clean monoclinic HfO2(001), ordered monolayer of the phosphonic acid C4H11O3P (R-PO(OH)2 → RPO3H* + H*, R = butyl, H* on a surface anion), surface density 2.53 molecules per nm², 2 in each cell by rev-vdW-DF2 (remark: not checked against measurements; protons moved, so the layer isn't quite the equation's product; includes a rearrangement of the surface) → SAM formation energy per molecule vs the unfunctionalized surface and gas-phase precursor (negative if exothermic) -4.01 eV, reaction energy per unit area relative to the uncoated surface and gas-phase molecules (negative = favorable) -10.1 eV/nm²
HfCl4 on amorphous Si2N2O with 1.7 NH2/nm², 3.4 OH/nm² and 3.4 NH/nm², non-dissociative adsorption, θ = 0.85 nm⁻² by ωB97M-V//r2SCAN+rVV10 (remark: not checked against measurements; one small patch, and a learned potential made the glass; the surface is metastable, as it has a lower form) → E_ads (negative for stable adsorption) -1.94 eV
Al2O3/GaN(0001) interface, O atom (bonded to 3 Al at 1.72 to 2.00 Å; 1.9 Å from the defect's centre; 2.9 Å into the amorphous Al2O3 from the interface at the N face (000-1) of GaN) at interstitial H (charge +1; 3.5 Å into the amorphous Al2O3 from the interface at the N face (000-1) of GaN) in a stack by r2SCAN ΔSCF on HSE06 geometries (remark: atoms' shifts narrowly missed their lab check; one small model of the interface; the glass has partly ordered; includes a wider rearrangement of the stack) → O 1s core-level shift relative to the same atom in the defect-free structure 0.63 eV
B–N bond scission in B(OH)2-NHSiH3, a molecular model of SiBN, via acidic hydrolysis with H3O⁺ in water, 1 M etchant, 3 more waters treated explicitly, associative channel by DLPNO-CCSD(T)/CBS//B3LYP-D4 plus ωB97M-V/SMD solvation (remark: this method missed its lab check; in ωB97M-V/SMD it lies below a neighboring minimum, so is no barrier from that side) → Gibbs free energy of the second transition state (H transfer) relative to the separated reactants at 25 °C 31.4 kJ/mol
single gas-phase pair of neutral B and Si atoms, lowest state found, head-on (180° c.m. scattering), c.m. energies by scalar-relativistic r2SCAN (remark: not checked against measurements) → distance of closest approach at 1000 eV 0.2682 Å, distance of closest approach at 3000 eV 0.1447 Å
Si–O bond scission in Si(OSiH3)2(OCH3)-OSiH3, a molecular model of SiO2, via acidic hydrolysis with H3O⁺ in water, 1 M etchant, 3 more waters treated explicitly, associative channel by ωB97M-V/C-PCM//B3LYP-D4 (remark: this method missed its lab check; probably too high, as the hydronium must stay beside the bond) → G_rel of the reactant complex (RC) at 25 °C, with the infinitely separated reactants set to zero 41.0 kJ/mol, free energy of TS1 with respect to the isolated reactants at 25 °C (Si–O formation with 2 H transfers) 92.1 kJ/mol, relative Gibbs energy of intermediate 1 (adduct, 25 °C, separated reactants = 0) 84.7 kJ/mol, free energy of intermediate 2 (an adduct) with respect to the isolated reactants at 25 °C 81.9 kJ/mol, G_rel(TS2) at 25 °C (Si–O bond rupture, isolated reactants = 0) 84.6 kJ/mol, G(product complex) − G(separated reactants) at 25 °C 52.8 kJ/mol
the reaction C2H5* → CH3CH* + H* on Al/Ni-terminated NiAl(110) by harmonic transition-state theory on optB88-vdW//rev-vdW-DF2 (remark: the same calculation in rev-vdW-DF2 missed its lab check on barriers) → decadic logarithm of the forward rate coefficient in s⁻¹ at 200 °C 4.5, decadic logarithm of the forward rate coefficient in s⁻¹ at 300 °C 5.9, decadic logarithm of the forward rate coefficient in s⁻¹ at 400 °C 6.9, common logarithm of the rate constant of the back reaction in s⁻¹ per site, at 300 °C and unit coverages 9.6
wurtzite Al0.67Sc0.33N with Ga on 8.33% of the cation sites, (0001) film at +2% biaxial strain, one quasi-random Al28Sc16Ga4N48 cell by r2SCAN+rVV10 (remark: this method missed its lab check) → ε_∞ perpendicular to c 5.12, ε_∞ parallel to c 5.40
OH-terminated amorphous Al2O3 (7.2 OH nm⁻²), MoO2Cl2 adsorbed on a full inhibitor layer of CF3COOH (bound by CF3COOH + OH* → C2O2F3* + H2O; 3.6 per nm²), less one molecule per cell,, 1.11 nm² periodic slab model by transition-state theory on ωB97M-V//r2SCAN+rVV10 (remark: not checked against measurements; one patch of a glass that a learned potential made; the slab has a lower form; with estimated vibrations) → activation energy of non-dissociative desorption at 400 °C (Arrhenius) 1.11 eV, log10 k_des (k_des in s⁻¹) for desorption of the intact molecule at 250 °C 7.7, log10 k_des (k_des in s⁻¹) for desorption of the intact molecule at 400 °C 10.2, log10 k_des (k_des in s⁻¹) for desorption of the intact molecule at 550 °C 11.7
the reaction H2* → 2 H* on Ir(111) precovered with 2.9 CH2CHCH2 per nm², 1.03 nm² cell by optB88-vdW//rev-vdW-DF2 (remark: the same calculation in rev-vdW-DF2 missed its lab check on clean surfaces' barriers; the saddle is mainly another motion than the bond's breaking; the clean surface's value is doubtful) → TS energy shift, covered minus clean surface, gas-referenced 0.04 eV
gaseous AsCl2(NEt2), name: dichloro(diethylamino)arsine by binary-encounter-Bethe (BEB) theory on Hartree-Fock orbitals with an ωB97M-V threshold (remark: not checked against measurements) → k_iz (Maxwellian, T_e = 2 eV) 4.6e-16 m³/s, k_iz (Maxwellian, T_e = 3 eV) 3.9e-15 m³/s, k_iz (Maxwellian, T_e = 5 eV) 2.7e-14 m³/s, k_iz (Maxwellian, T_e = 10 eV) 1.5e-13 m³/s
(111)-oriented Si with 100% of its top-layer atoms carrying one OH apiece, etch step (*Si)3Si(OH) + HCl(g) → (*Si)3SiCl + H2O(g) (HCl replacing OH), lateral cell size: 1.15 nm² by transition-state theory on r2SCAN+rVV10 (remark: this method missed its lab check on barriers; a higher saddle may lie on the way; a lower path may exist; the saddle covers only a later part of the step) → common logarithm of the rate in s⁻¹ per empty site for crossing the barrier from the gas at 1 Torr and 25 °C -0.8, common logarithm of the rate in s⁻¹ per empty site for crossing the barrier from the gas at 1 Torr and 250 °C 0.3, common logarithm of the rate in s⁻¹ per empty site for crossing the barrier from the gas at 1 Torr and 600 °C 1.0, common logarithm of the barrier-crossing rate coefficient in s⁻¹ from the beginning of the reaction path at 25 °C 1.1, common logarithm of the barrier-crossing rate coefficient in s⁻¹ from the beginning of the reaction path at 250 °C 6.1, common logarithm of the barrier-crossing rate coefficient in s⁻¹ from the beginning of the reaction path at 600 °C 8.8
ScIr3Si7 (R-3c), r2SCAN-optimized geometry by PBEsol + Boltzmann transport with a constant relaxation time (remark: the same calculation in r2SCAN missed its lab check on Hall coefficients for a constant mean free path; its Fermi surface is small, so slight doping could change this greatly; the mean Hall coefficient's sign depends on the scattering that is assumed) → ordinary low-field Hall coefficient R_H for B ∥ a at 295 K (negative for electrons) 35.4 ×10⁻¹⁰ m³/C, ordinary part of the weak-field Hall coefficient at 295 K for H//c (R_H < 0 if electron-like) -3.44 ×10⁻¹⁰ m³/C, orientation-averaged normal Hall coefficient at 295 K (low field, negative for n-type conduction) 22.5 ×10⁻¹⁰ m³/C
cassiterite (SnO2), iron atom occupying a tin lattice site (Fe_{Sn}), charge -1, spin 5/2, about D2h symmetry, nucleus: Fe with 6 O at 2.04 to 2.05 Å, part of the defect and with the most spin by r2SCAN on HSE06 geometries (remark: transition-metal guests' couplings missed their lab check; the orbital term is left out, and may be large) → A_iso(⁵⁷Fe) -16.9 MHz, anisotropic ⁵⁷Fe hyperfine coupling constant b (A∥ = a + 2b) -0.11 MHz
formation of Mo(SiH3)2(CO)5 from Mo(CO)5 and Si2H6 by gas-phase oxidative addition by transition-state theory with Eckart tunneling on r2SCAN-D4//ωB97X-D3(BJ) (ωB97X-V for some structures) (remark: the same calculation in ωB97M-V missed its lab check on rates; overstated, as the saddle lies below the reactants; may be far slower at low pressure) → log10 k at 100 °C (high-pressure limit, k in cm³ molecule⁻¹ s⁻¹) -12.8, log10 k at 200 °C (high-pressure limit, k in cm³ molecule⁻¹ s⁻¹) -13.1, log10 k at 300 °C (high-pressure limit, k in cm³ molecule⁻¹ s⁻¹) -13.2, log10 k at 400 °C (high-pressure limit, k in cm³ molecule⁻¹ s⁻¹) -13.3
LuAu2 (I4/mmm), r2SCAN-optimized geometry by HSE06 + Boltzmann transport with a constant mean free path (remark: not checked against measurements) → Δρ_⊥/ρ_0 (orbital, averaged over three axes, Bλ = 100 T·nm) 0.51 %, Δρ_⊥/ρ_0 (orbital, averaged over three axes, Bλ = 1000 T·nm) 19 %, orbital Δρ/ρ (B ∥ I, three-axis average, Bℓ = 100 T nm) 0.24 %, orbital Δρ/ρ (B ∥ I, three-axis average, Bℓ = 1000 T nm) 10 %
an isolated pair of neutral Be and Al atoms, lowest electronic state found, relative to the separate atoms by scalar-relativistic MP2 (remark: not checked against measurements) → potential energy of interaction with the atoms 2 Å apart 0.350 eV, potential energy of interaction with the atoms 2.2 Å apart -0.083 eV
gaseous CuCl2, name: copper dichloride by ωB97M-V without VV10//ωB97X-D3(BJ) → molecular dipole moment 0.01 D
RhAl (Pm-3m), Ru substituting for Al at the (110) antiphase boundary, R = 1/2[1-11], after in-plane sliding away from the ideal structure by PBEsol on r2SCAN geometries (remark: not checked against measurements; this method finds another magnetic state) → E_seg at the site nearest the fault plane, negative for binding -0.632 eV
non-crystalline Si3N4 with 4.3 surface NH2 and 4.3 surface NH per square nanometer, inhibitor layer of iodoethane (bound by EtI + H* → C2H5* + HI), 1.16 nm² periodic slab model by ωB97M-V//r2SCAN+rVV10 (remark: r2SCAN+rVV10 missed its lab check on layers' densities and losses; one patch of a glass that a learned potential made; the slab has a lower form; this layer may not form) → reaction energy per newly adsorbed molecule as the surface density rises from 0 to 0.9 molecules/nm² 0.08 eV, reaction energy per newly adsorbed molecule as the surface density rises from 0.9 to 1.7 molecules/nm² 0.14 eV, reaction energy per newly adsorbed molecule as the surface density rises from 1.7 to 2.6 molecules/nm² 0.15 eV, reaction energy per newly adsorbed molecule as the surface density rises from 2.6 to 3.4 molecules/nm² 0.11 eV, reaction energy per newly adsorbed molecule as the surface density rises from 3.4 to 4.3 molecules/nm² 0.11 eV
Ge(110) covered with hydrogen except at the reacting site, band of the rock of SiH3 bonded to Si (2 modes per cell) at the reacting site after the step Si2H6(g) → Si2H5* + H* (at two bonded surface atoms (bare Ge and bare Ge)), slab model with a cell area of 1.4 nm² by r2SCAN+rVV10 (remark: the product may have lower forms) → harmonic frequency ω of the band's lowest-frequency mode 497 cm^-1, ν̃_harm of the band's highest-wavenumber component 511 cm^-1
amorphous SiO2 with 4.1 OH per nm², reaction O-H* + TaCl5 → O-TaCl4* + HCl at a full inhibitor layer of (dimethylamino)trimethylsilane (bound by SiMe3(NMe2) + H* → SiC3H9* + C2H7N; 2.8 per nm²), 1.45 nm² cell by r2SCAN+rVV10 (remark: one patch of a glass that a learned potential made; the slab has a lower form) → transition-state H–Cl distance (reacting atoms) 1.36 Å, transition-state Ta–O distance (reacting atoms) 2.08 Å, transition-state O–H distance (reacting atoms) 1.52 Å, transition-state Ta–Cl distance (reacting atoms) 2.94 Å
the Σ93 (825)[11-2] symmetric tilt grain boundary in fcc Rh by PBEsol + Landauer transport (remark: the same calculation in r2SCAN missed its lab check) → Sharvin-corrected specific resistance 0.415 fΩ m², R̄ 49.0 %, specific Landauer conductance (per unit area) 1.180 ×10¹⁵ S/m²
isolated Ag atom adsorbed at the B-type ledge of Cu(111) (triangular microfacet geometry) by transition-state theory on RPBE with r2SCAN+rVV10's prefactor (remark: the same calculation in r2SCAN+rVV10 missed its lab check on barriers) → interlayer mass-transport rate per path, hopping mechanism, downward, at 25 °C 9.3e+06 s⁻¹, interlayer mass-transport rate per path, hopping mechanism, downward, at 100 °C 1e+08 s⁻¹, interlayer mass-transport rate per path, hopping mechanism, downward, at 250 °C 1.5e+09 s⁻¹, interlayer mass-transport rate per path, hopping mechanism, downward, at 400 °C 6.8e+09 s⁻¹
bare Ru(0001) facet, reaction WCl5 → WCl4* + Cl* (dissociative adsorption), 1.01 nm² simulation cell by r2SCAN+rVV10 → Bader charge of the reacting Ru atom at the transition state 0.10 e, Bader charge of the reacting W atom at the transition state 1.61 e, Bader charge of the reacting Cl atom at the transition state -0.50 e
zircon-type ZrSiO4, yttrium atom occupying a zirconium lattice site (Y_{Zr}), most favourable atomic arrangement for each defect charge by HSEsol (remark: not checked against measurements) → lowest principal value of the force dipole tensor at defect charge q = -1, Fermi level at the top of the valence band (positive when it dilates the crystal) 11.9 eV, second-largest principal value of the elastic dipole tensor P_ij at q = -1 with the Fermi level at the valence band edge (positive sign for expansion) 11.9 eV, largest principal value of the elastic dipole tensor in charge state -1 with the Fermi level at the VBM (positive for lattice expansion) 12.7 eV
2-atom Ir nucleus on an Ag(111) substrate, most favorable stacked or standing-up configuration by r2SCAN+rVV10 → shortest Ir-Ir bond length in the cluster 2.24 Å, nearest-neighbour distance to surface Ag 2.57 Å, Σq_Bader over the cluster atoms -0.27 e, Σm_Hirshfeld over the cluster atoms (spin only) 3.0 μB, E_adh, frozen free-cluster reference (positive = bound) 2.94 eV
single gas-phase pair of neutral Cu and Sr atoms, lowest state found, head-on (180° c.m. scattering), c.m. energies by scalar-relativistic CCSD(T) (remark: not checked against measurements; less sure, as one determinant describes the pair poorly) → distance of closest approach at 30 eV 1.302 Å, distance of closest approach at 100 eV 1.029 Å
Mo(CH2CHCH2)Cp(CO)2 adsorbed on Mo(110) precovered with 1.7 (Cp) per nm², periodic surface cell of 1.75 square nanometres by rev-vdW-DF2 (remark: an adsorbed state may be short-lived) → net Bader charge of the adsorbate -2.89 e, ΔWF on adsorption -0.20 eV, highest-frequency harmonic mode of the adsorbate 3167 cm^-1
slab model of the monoclinic Hf0.5Zr0.5O2 (111) surface (P21/c, free-standing, 5 cation layers), strained -1.5% along both in-plane axes, Hf and Zr on alternating atomic planes, nothing adsorbed by r2SCAN on r2SCAN+rVV10 geometries (remark: not checked against measurements) → E_surf (mean of both faces, relative to the equally strained crystal) 1.35 J/m², total energy minus that of the strain-free bulk P21/c structure 424.3 meV per cation, E_rel of the parent bulk at equal strain (ref. unstrained bulk m-phase, P21/c) 23.5 meV per cation, size of the vacuum-level shift from one face to the other 0.03 eV
amorphous oxide with a metal composition of In:Ga:Zn = 1:2:1, Ga atom (bonded to 5 O; 3.25 Å from the defect) at an O vacancy holding one H (charge -1; as H on metal; the missing O was bonded to 1 In, 1 Ga and 1 Zn; nearest metals Ga at 1.7 Å, In at 2.1 Å, Zn at 2.5 Å, Ga at 2.9 Å and Ga at 3.1 Å) by HSE06 on r2SCAN geometries (remark: such values missed their lab check; a learned potential made the glass; it may ionize in a larger cell; metals trap two of the electrons, and in HSE06 such forms are almost never as stable as charge +1) → ⁷¹Ga quadrupole coupling constant (C_Q) 8.8 MHz
zinc-blende AlP, hydrogen atom occupying a phosphorus lattice site (H_{P}), charge state +2, off-center H, free-carrier scattering neglected, defect concentration 1×10²⁰ cm⁻³ by r2SCAN + T-matrix and Boltzmann transport (remark: this method missed its lab check on dopants that give free carriers) → κ_L (300 K, defect mass perturbation only) 80.8 W/(m·K)